Calculated properties

- Hg$_{3}$V$_{2}$O$_{6}$ (No. 12), carriers: holes: DFT-HSE06 (remark: or more) HSE06-calculated hole mass m$_{h}$ along the highest-mass direction 50 mₑ
- Be$_{2}$(NH$_{3}$)B$_{4}$N$_{4}$F$_{4}$ (No. 143): DFT-HSE06 (remark: or more) HSE06-calculated hole mass m$_{h}$ along the highest-mass direction 50 mₑ
- ThHf$_{3}$Zr$_{4}$TeS$_{23}$ (No. 6), carriers: holes: DFT-HSE06 (remark: or more) HSE06-calculated hole mass m$_{h}$ along the highest-mass direction 50 mₑ
- Mg$_{2}$InSbTe$_{2}$ (No. 156), carriers: holes: DFT-HSE06 (remark: or more) HSE06-calculated hole mass m$_{h}$ along the highest-mass direction 50 mₑ